Calculated properties

| Crystal | Space group | System | Method | m_e* [m_e] | experiment |
|---|---|---|---|---|---|
| rock-salt AgCl | Fm-3m, #225 | at 6 GPa | r2SCAN meta-GGA | 0.28 | AgCl (Fm-3m) at ambient pressure: electron mass = 0.43 m_e (polaron mass, cyclotron resonance) |